DFT results

isolated Ru adatom on Ir(111) under 1.5% biaxial compressive strain by r2SCAN+rVV10 => nearest Ir neighbor distance at the minimum-energy binding site 2.48 Å, adsorption height at the most stable site, measured from the clean surface's topmost atom 1.95 Å, Bader charge at the most stable site 0.36 e, size of the adatom's Hirshfeld spin moment at its lowest-energy binding site 2.36 μ_B, energy in the hcp hollow less that in the fcc hollow -0.036 eV